First-principles data

Formula  System  Method  Remark  O 1s XPS binding energy shift (initial-state approximation) referenced to the mean of all O sites in the defect-free film [eV]  Change in the atom's initial-state O 1s binding energy on introducing the defect [eV]
amorphous In-Ga oxide (In:Ga = 2:1)  O atom (bonded to 2 In and 1 Ga; 3.93 Å from the defect) at interstitial H (charge +1; as a hydroxyl; nearest metals In at 2.5 Å, In at 2.6 Å, In at 2.8 Å, Ga at 2.9 Å and In at 3.0 Å)  DFT (r2SCAN)  not checked against measurements; a learned potential made the glass; includes a lasting rearrangement of the glass; without the cell's charged background, about 0.2 eV higher per unit of positive charge; with the core hole its sign may differ  0.18  0.18
amorphous In-Ga-Zn oxide (In:Ga:Zn = 2:3:1)  O atom (bonded to 2 In and 1 Ga; 3.38 Å from the defect) at an O vacancy (charge +2; the missing O was bonded to 3 In and 1 Ga; nearest metals In at 2.4 Å, In at 2.4 Å, In at 2.5 Å, Ga at 2.6 Å and Ga at 2.6 Å)  DFT (r2SCAN)  not checked against measurements; a learned potential made the glass; includes a lasting rearrangement of the glass; without the cell's charged background, about 0.2 eV higher per unit of positive charge; with the core hole its sign may differ  -0.42  -0.28
amorphous In-Zn oxide (In:Zn = 1:1)  O atom (bonded to 2 In and 1 Zn; 2.92 Å from the defect) at an O vacancy holding one H (charge +1; as H on metal; the missing O was bonded to 2 In and 2 Zn; nearest metals Zn at 1.9 Å, In at 2.1 Å, In at 2.2 Å, Zn at 2.3 Å and Zn at 3.0 Å)  DFT (r2SCAN)  not checked against measurements; a learned potential made the glass; without the cell's charged background, about 0.2 eV higher per unit of positive charge; with the core hole its sign may differ  -0.16  -0.01
a-InGaZnO (In:Ga:Zn = 2:1:3)  O atom (bonded to 2 In, 1 Ga and 1 Zn; to 2 In and 1 Zn without the defect; 2.82 Å from the defect) at interstitial H (charge -1; as a hydroxyl; nearest metals Zn at 2.3 Å, In at 2.5 Å, Zn at 2.6 Å, In at 2.8 Å and In at 2.8 Å)  DFT (r2SCAN)  not checked against measurements; a learned potential made the glass; it may ionize in a larger cell; metals trap two of the electrons, and in HSE06 such forms are almost never as stable as charge +1; without the cell's charged background, about 0.2 eV higher per unit of positive charge; with the core hole its sign may differ  0.06  0.04
amorphous In-Zn mixed oxide with a molar In-to-Zn ratio of 2:1  O atom (bonded to 4 In; 2.93 Å from the defect) at an O vacancy (charge 0; the missing O was bonded to 3 In and 1 Zn; nearest metals In at 1.7 Å, In at 2.2 Å, Zn at 2.3 Å, In at 2.7 Å and Zn at 3.4 Å)  DFT (r2SCAN)  not checked against measurements; a learned potential made the glass; it may ionize in a larger cell; with the core hole its sign may differ  -0.15  -0.03
a-InGaZnO (In:Ga:Zn = 3:1:1)  O atom (bonded to 1 In and 2 Ga; 3.02 Å from the defect) at an O vacancy (charge 0; the missing O was bonded to 3 In and 1 Zn; nearest metals In at 1.8 Å, In at 2.1 Å, Zn at 2.4 Å, In at 2.4 Å and Ga at 2.9 Å)  DFT (r2SCAN)  not checked against measurements; a learned potential made the glass; with the core hole its sign may differ  -0.01  0.29
low-density amorphous structure of InGaZnO4 at 5.53 grams per cubic centimetre  O atom (neighbours Zn at 1.94 Å (which has 4 O), Zn at 2.13 Å (4 O), In at 2.14 Å (6 O), In at 2.22 Å (3 O); 2.91 Å from the defect) at an O vacancy with one H 2.6 Å away (charge -1; as H on metal; the missing O was bonded to 2 In and 1 Zn; the metals nearest to the vacant site are In at 1.5 Å, In at 1.9 Å, Zn at 3.3 Å, Zn at 3.4 Å and Zn at 3.5 Å)  DFT (r2SCAN)  not checked against measurements; a learned potential made the glass; the structure isn't a minimum in HSE06; metals trap two of the electrons, and in HSE06 such forms are almost never as stable as charge +1; without the cell's charged background, about 0.2 eV higher per unit of positive charge; with the core hole its sign may differ  0.36  0.78
amorphous In-Ga mixed oxide with a molar In-to-Ga ratio of 3:1  O atom (bonded to 4 In; 2.83 Å from the defect) at an O vacancy holding one H (charge +1; as H on metal; the missing O was bonded to 4 In; nearest metals In at 2.2 Å, In at 2.3 Å, In at 2.3 Å, In at 2.4 Å and In at 3.6 Å)  DFT (r2SCAN)  not checked against measurements; a learned potential made the glass; without the cell's charged background, about 0.2 eV higher per unit of positive charge; with the core hole its sign may differ  0.48  0.19
amorphous Ga-Zn mixed oxide with a molar Ga-to-Zn ratio of 5:1  O atom (bonded to 2 Ga and 1 Zn; 3.45 Å from the defect) at interstitial H (charge +1; as a hydroxyl; nearest metals Ga at 2.5 Å, Ga at 2.6 Å, Ga at 3.1 Å, Ga at 3.4 Å and Ga at 3.5 Å)  DFT (r2SCAN)  not checked against measurements; a learned potential made the glass; without the cell's charged background, about 0.2 eV higher per unit of positive charge; with the core hole its sign may differ  -0.05  0.07
amorphous In-Ga mixed oxide with a molar In-to-Ga ratio of 1:2  O atom (bonded to 2 In and 1 Ga; 3.83 Å from the defect) at an O vacancy holding one H (charge -1; as H on metal; the missing O was bonded to 2 In and 1 Ga; nearest metals In at 1.9 Å, In at 1.9 Å, Ga at 1.9 Å, In at 3.3 Å and Ga at 3.5 Å)  DFT (r2SCAN)  not checked against measurements; a learned potential made the glass; metals trap two of the electrons, and in HSE06 such forms are almost never as stable as charge +1; without the cell's charged background, about 0.2 eV higher per unit of positive charge; with the core hole its sign may differ  0.37  0.10
amorphous In-Ga mixed oxide with a molar In-to-Ga ratio of 1:1  O atom (bonded to 2 In and 1 Ga; 2.76 Å from the defect) at interstitial H (charge -1; as H on metal; nearest metals Ga at 1.5 Å, Ga at 1.7 Å, Ga at 2.9 Å, In at 3.0 Å and In at 3.3 Å)  DFT (r2SCAN)  not checked against measurements; a learned potential made the glass; usually not the lowest form at this charge; without the cell's charged background, about 0.2 eV higher per unit of positive charge; with the core hole its sign may differ  -0.41  0.05
amorphous In-Zn mixed oxide with a molar In-to-Zn ratio of 1:2  O atom (bonded to 1 In and 3 Zn; 4.00 Å from the defect) at interstitial H (charge -1; as a hydroxyl; nearest metals In at 2.4 Å, Zn at 2.5 Å, Zn at 2.5 Å, In at 2.6 Å and Zn at 3.4 Å)  DFT (r2SCAN)  not checked against measurements; a learned potential made the glass; it may ionize in a larger cell; metals trap two of the electrons, and in HSE06 such forms are almost never as stable as charge +1; without the cell's charged background, about 0.2 eV higher per unit of positive charge; with the core hole its sign may differ  0.54  0.08
amorphous Ga-Zn oxide (Ga:Zn = 2:1)  O atom (bonded to 2 Ga and 1 Zn; 3.22 Å from the defect) at interstitial H (charge -1; as a hydroxyl; nearest metals Ga at 2.4 Å, Zn at 2.5 Å, Zn at 3.1 Å, Ga at 3.1 Å and Zn at 3.2 Å)  DFT (r2SCAN)  not checked against measurements; a learned potential made the glass; it may ionize in a larger cell; metals trap two of the electrons; without the cell's charged background, about 0.2 eV higher per unit of positive charge; with the core hole its sign may differ  -0.25  -0.36
amorphous Ga-Zn oxide (Ga:Zn = 1:1)  O atom (bonded to 2 Ga and 1 Zn; to 2 Ga and 2 Zn without the defect; 2.76 Å from the defect) at an O vacancy holding two H (charge +2; as one H on metal and a hydroxyl; the missing O was bonded to 2 Ga and 1 Zn; nearest metals Ga at 1.5 Å, Zn at 2.4 Å, Ga at 2.5 Å, Zn at 3.1 Å and Zn at 3.3 Å)  DFT (r2SCAN)  not checked against measurements; a learned potential made the glass; without the cell's charged background, about 0.2 eV higher per unit of positive charge; with the core hole its sign may differ  0.23  -0.25
a-InGaZnO (In:Ga:Zn = 5:1:6)  O atom (bonded to 1 In, 1 Ga and 1 Zn; 2.80 Å from the defect) at interstitial H (charge -1; as H on metal; nearest metals In at 1.8 Å, Ga at 2.2 Å, Zn at 2.6 Å, Zn at 2.7 Å and Ga at 2.9 Å)  DFT (r2SCAN)  not checked against measurements; a learned potential made the glass; usually not the lowest form at this charge; without the cell's charged background, about 0.2 eV higher per unit of positive charge; with the core hole its sign may differ  0.35  0.07
amorphous In-Ga oxide (In:Ga = 1:5)  O atom (bonded to 1 In and 2 Ga; 1.77 Å from the defect) at interstitial H (charge +1; as a hydroxyl; nearest metals Ga at 2.3 Å, Ga at 2.5 Å, Ga at 2.6 Å, Ga at 2.7 Å and Ga at 2.9 Å)  DFT (r2SCAN)  not checked against measurements; a learned potential made the glass; without the cell's charged background, about 0.2 eV higher per unit of positive charge; with the core hole its sign may differ  0.28  0.44